First-principles data

| compound | space group | case | theory | remark | result |
|---|---|---|---|---|---|
| La2FeCoSi2 | P-4m2 | - | PBE | doubtful: the average over energy may be far from the value at the Fermi level itself, and can even change the other way | average DOS within approximately ±0.4 eV of the Fermi level 0.654 states/eV per atom |
| BaCa2F6(10-10) surface | P-3m1 | thickness t = 14.0 Å | PBEsol | - | mean nearest-neighbor separation 2.308 Å; separation of the film's two opposite outermost atomic planes 13.29 Å; closest atom–atom distance 2.091 Å |